the reaction Ir(CH2CHCHCH2)Cp(g) + 31/10 N2H4(g) → Ir(s) + 31/5 HCN(g) + 3 H2(g) + 14/5 CH4(g) was studied in ωB97M-V with measured sublimation enthalpies (remark: this method missed its lab check), where its reaction enthalpy at 298 K equals 1.17 eV.
the reaction Rh(CH2CHCH2)(CO)2(g) + 4 O2(g) → Rh(s) + 5 CO2(g) + 5/2 H2(g) was studied in ωB97M(2) with measured sublimation enthalpies (remark: the same calculation in ωB97M-V missed its lab check), where its reaction enthalpy at 298 K equals -17.84 eV.